HSE06 predicts that a defect pair of a C atom occupying an O lattice site and a Nb atom occupying a Hf lattice site in monoclinic hafnium oxide (charge -2, spin 1/2, on the O site with 4 Hf at a mean 2.20 Å, about C1 symmetry, nucleus: O with 3 Hf at 2.12 to 2.22 Å and 1 Nb at 2.22 Å, 2.22 Å from the atom with the most spin) has an isotropic ¹⁷O hyperfine coupling a of -3.06 MHz, an axial ¹⁷O hyperfine coupling b (A∥ = a + 2b) of -3.87 MHz, a quadrupole coupling eQVzz/h of ¹⁷O of -0.87 MHz, a field-gradient asymmetry η of 0.77, a net spin on the atom (in its Voronoi cell) of 0.035 electrons and a net p spin on the atom (in its PAW sphere) of 0.008 electrons.

PBEsol on HSE06 geometries gives a defect pair of a Ge atom occupying an Al lattice site and a Mg atom occupying an Al lattice site in α-alumina (charge +1, spin 1/2, about C1 symmetry, nucleus: O with 4 Al at 1.87 to 2.03 Å, 2.56 Å from the atom with the most spin) (remark: HSE06, which gave the structure, may spread the hole too far) an isotropic ¹⁷O hyperfine coupling a of -7.10 MHz, an axial ¹⁷O hyperfine coupling b (A∥ = a + 2b) of -20.2 MHz and a net spin on the atom (in its Voronoi cell) of 0.126 electrons.

PBEsol on HSE06 geometries predicts that a defect pair of a C atom occupying an O lattice site and a Ta atom occupying a Zr lattice site in baddeleyite (zirconia) (charge 0, spin 1/2, on the O site with 4 Zr at a mean 2.21 Å, about C1 symmetry, nucleus: O with 3 Zr at 2.05 to 2.18 Å, 2.95 Å from the atom with the most spin) (remark: this charge is never the stable one) has an isotropic ¹⁷O hyperfine coupling a of -5.34 MHz, an axial ¹⁷O hyperfine coupling b (A∥ = a + 2b) of -3.85 MHz, a quadrupole coupling eQVzz/h of ¹⁷O of -0.55 MHz and a net spin on the atom (in its Voronoi cell) of 0.028 electrons.

r2SCAN on HSE06 geometries predicts that a defect pair of a W atom occupying a Hf lattice site and the O vacancy in HZO (HfZrO4) [Pc] (polar orthorhombic phase, Hf and Zr in alternate (001) planes, charge 0, spin 1, on the O site with 2 Hf and 2 Zr at a mean 2.19 Å, about C1 symmetry, nucleus: O with 1 Hf at 2.14 Å, 2 Zr at 2.15 to 2.21 Å and 1 W at 2.17 Å, 2.17 Å from the atom with the most spin) (remark: in a test radical the isotropic part was over 25% off the all-electron value) has an isotropic ¹⁷O hyperfine coupling a of -0.25 MHz and an axial ¹⁷O hyperfine coupling b (A∥ = a + 2b) of 1.56 MHz.